When the S-doped Σ5 (001) twist grain boundary of fcc Ir (substitutional at Ir site, 1.35 solute atoms/nm²) is calculated with PBEsol + Landauer transport (remark: the same calculation in r2SCAN missed its lab check on pure metals' clean boundaries; may not be converged), the specific resistance added to the clean boundary's is 0.071 fΩ m², the specific resistance is 0.672 fΩ m², the mean electron reflection probability is 57.8 % and the Landauer conductance per area is 0.8608 ×10¹⁵ S/m².